DFT results

[r2SCAN] magnesium at the Σ5 (210)[001] symmetric tilt grain boundary in bcc molybdenum, substituting on the most open Mo site, one solute atom per 0.89 nm² (remark: this method missed its lab check): segregation energy from a substitutional site in bulk Mo (negative if bound) = -0.64 eV